Within r2SCAN, rhombohedral HgAl4Sb4S in R3m is found to have a directionally averaged hole effective mass (harmonic mean) of 0.208 mₑ, a Hill shear modulus of 29.01 GPa, a polycrystalline Young's modulus (Hill) of 73.93 GPa, a C11 of 97.50 GPa and a C12 of 33.69 GPa.

AuRhO2 in P63/mmc was studied in PBEsol, where its directionally averaged hole effective mass (harmonic mean) equals 3.602 mₑ, its Hill shear modulus equals 49.95 GPa, its polycrystalline Young's modulus (Hill) equals 137.9 GPa, its C11 equals 250.8 GPa and its C12 equals 127.4 GPa.

Within r2SCAN, monoclinic ordered In0.5Al0.5As0.75Sb0.25 in Cm is found to have a directionally averaged hole effective mass (harmonic mean) of 0.153 mₑ.

monoclinic Rb2InLaS4 in P2/m was studied in SCAN, where its directionally averaged hole effective mass (harmonic mean) equals 0.714 mₑ.

monoclinic ordered CuAl0.5Ga0.5SeTe in C2 was studied in r2SCAN+D4, where its directionally averaged hole effective mass (harmonic mean) equals 0.269 mₑ, its highest zone-center phonon frequency of the computed cell equals 335.4 1/cm and its mixing energy relative to CuAlSeTe and CuGaSeTe in the I212121 structure equals 0.819 meV per atom.

Within LDA+SOC, monoclinic CsBe2Cl5 in C2 (remark: doubtful) is found to have a directionally averaged hole effective mass (harmonic mean) of 1.450 mₑ.

Bi2Sb4O8Te in P-1 was studied in PBEsol (remark: doubtful: two programs disagree under PBEsol), where its directionally averaged hole effective mass (harmonic mean) equals 0.740 mₑ.

Within r2SCAN, cubic Ba2ZrPtO6 in Fm-3m (remark: doubtful) is found to have a directionally averaged hole effective mass (harmonic mean) of 1.942 mₑ.

trigonal Rb2KCl3 in P-3m1 was studied in PBEsol, where its directionally averaged hole effective mass (harmonic mean) equals 1.620 mₑ, its Hill shear modulus equals 8.85 GPa, its polycrystalline Young's modulus (Hill) equals 22.67 GPa, its C11 equals 28.27 GPa and its C12 equals 9.65 GPa.

Within r2SCAN+rVV10, monoclinic Zn2F3I in Cm is found to have a directionally averaged hole effective mass (harmonic mean) of 1.136 mₑ.

Within PBEsol, CaCdC4N4S4 in C2 (remark: doubtful: two programs disagree under PBEsol) is found to have a directionally averaged hole effective mass (harmonic mean) of 4.800 mₑ.

tetragonal AgCuZnGeS4 in I-4 was studied in r2SCAN, where its directionally averaged hole effective mass (harmonic mean) equals 0.380 mₑ.

Within r2SCAN, tetragonal Rb3AgMg4Sb4 in I4mm (remark: doubtful: the gap is so narrow that the bands may be inverted) is found to have a directionally averaged hole effective mass (harmonic mean) of 0.311 mₑ.

Within PBEsol+D3(BJ), monoclinic Al4N3P in Cm (remark: doubtful: the gap is so narrow that the bands may be inverted) is found to have a directionally averaged hole effective mass (harmonic mean) of 0.384 mₑ.

Within PBEsol, rhombohedral ordered Mg0.5Cd0.5O in R3m (remark: doubtful) is found to have a directionally averaged hole effective mass (harmonic mean) of 0.570 mₑ.

Within PBEsol+D3(BJ), monoclinic SrCaMgS3 in C2/c is found to have a directionally averaged hole effective mass (harmonic mean) of 0.490 mₑ.

tetragonal ordered Mg0.5Zn0.5O in I41/amd was studied in PBEsol (remark: doubtful), where its directionally averaged hole effective mass (harmonic mean) equals 0.820 mₑ.

CsLiGeF6 in P312 was studied in LDA (remark: doubtful), where its directionally averaged hole effective mass (harmonic mean) equals 3.445 mₑ.

Within HSE06+D3(BJ), TlGa3O4Cl4 in Fmm2 (remark: doubtful) is found to have a directionally averaged hole effective mass (harmonic mean) of 1.998 mₑ.

tetragonal ordered Mg0.5Cd0.25Zn0.25Se in P-4m2 was studied in LDA, where its directionally averaged hole effective mass (harmonic mean) equals 0.311 mₑ.

Within r2SCAN, cubic ZrIrP in F-43m is found to have a directionally averaged hole effective mass (harmonic mean) of 0.284 mₑ.

Within r2SCAN, trigonal Sr3S2Se in P-3m1 is found to have a directionally averaged hole effective mass (harmonic mean) of 0.585 mₑ.

Within HLE17, monoclinic In2AlAs2P in Cm is found to have a directionally averaged hole effective mass (harmonic mean) of 0.172 mₑ.

GaWO4F in P4/nmm was studied in EV93, where its directionally averaged hole effective mass (harmonic mean) equals 2.500 mₑ.